Al₂OZr₃ [P4₁32]
functional: Boltzmann equation in r²SCAN
off-diagonal share of the lattice thermal conductivity at 600 K from r2SCAN Boltzmann transport: 5.00 %
average phonon broadening relative to mode frequency at 600 K from the BTE with the r2SCAN functional: 1.30 %

LaYO2(O2) [Cm]
functional: Boltzmann equation in r²SCAN
off-diagonal share of the lattice thermal conductivity at 600 K from r2SCAN Boltzmann transport: 8.49 %
r2SCAN Boltzmann-transport lattice thermal conductivity anisotropy (highest/lowest direction) at 600 K: 1.33
smallest eigenvalue of the κ_L tensor at 600 K (r2SCAN-BTE): 3.37 W m⁻¹ K⁻¹
average phonon broadening relative to mode frequency at 600 K from the BTE with the r2SCAN functional: 5.14 %
Tr(κ_L)/3 (r2SCAN, T = 600 K): 4.07 W m⁻¹ K⁻¹